DFT results

crystal & case & functional & remark & d$_{min}$(C–Ir), adsorbate C to surface Ir [Å] & longest intra-adsorbate C-C bond length [Å] \\
\hline
chd adsorbed on Ir(111) precovered with 1.9 (Cp) per nm² & 1.61 nm² cell, chd: 1,3-cyclohexadiene & rev-vdW-DF2 & the layer has a lower arrangement that the search missed & 2.14 & 1.53 \\